{"formula": "hexagonal Ca₆Ni₂Zn₃As₆", "sg": "P6̄2m", "xc": "HSE06", "calculated band gap [eV]": 0.0}
{"formula": "monoclinic Y₂Th₄SnSe₁₂", "sg": "Pm", "xc": "G0W0 with spin-orbit coupling", "calculated band gap [eV]": 1.2}
{"formula": "monoclinic Cs₁₁La₁₃N₂Se₆S₁₇", "sg": "Pm", "xc": "HSE06", "calculated band gap [eV]": 2.1}
{"formula": "rhombohedral AlW(PO₄)₃", "sg": "R3̄", "xc": "HSE06", "calculated band gap [eV]": 3.8}
{"formula": "Tl2MgB4O10", "sg": "P21/c", "xc": "HSE06", "calculated band gap [eV]": 2.9}
{"formula": "rhombohedral In₂As₃P₃", "sg": "R3m", "xc": "r2SCAN+rVV10", "calculated band gap [eV]": 0.0}
{"formula": "rhombohedral SrPb₂V₂O₈", "sg": "R3̄m", "xc": "HSE06", "calculated band gap [eV]": 4.4}
{"formula": "monoclinic PbSn₃O₈", "sg": "C2/c", "xc": "HSE06", "calculated band gap [eV]": 2.2}
{"formula": "tetragonal Si₂BP", "sg": "I4̄2d", "xc": "r2SCAN+rVV10", "calculated band gap [eV]": 0.5}
{"formula": "Rh2O3(II)-type In₂O₃", "xc": "r2SCAN", "calculated band gap [eV]": 1.6, "expt.": "In2O3 (cubic, Ia-3): band gap 2.8 eV"}
{"formula": "cubic Ba₂CeOsO₆", "sg": "Fm3̄m", "xc": "HSE06", "calculated band gap [eV]": 1.1}
{"formula": "trigonal Ag₂GaAlO₄", "sg": "P3̄m1", "xc": "HSE06", "calculated band gap [eV]": 2.4}